Crystal; Space group; Method; Result
PdPtIn2; Fm-3m, No. 225; DFT-r2SCAN; "mean atoms-in-molecules (AIM) charge on Pd -0.49 e; mean atoms-in-molecules (AIM) charge on Pt -1.08 e; mean atoms-in-molecules (AIM) charge on In 0.78 e"
Y3Si; Pnma, No. 62; DFT-r2SCAN; "mean atoms-in-molecules (AIM) charge on Y 0.88 e; mean atoms-in-molecules (AIM) charge on Si -2.64 e"
LiPrSn2; Cmcm, No. 63; DFT-r2SCAN; "mean atoms-in-molecules (AIM) charge on Li 0.83 e; mean atoms-in-molecules (AIM) charge on Pr 1.42 e; mean atoms-in-molecules (AIM) charge on Sn -1.12 e"
Sr2CuF6; Pba2, No. 32; r2SCAN+U; "mean atoms-in-molecules (AIM) charge on Sr 1.73 e; mean atoms-in-molecules (AIM) charge on Cu 1.42 e; mean atoms-in-molecules (AIM) charge on F -0.81 e"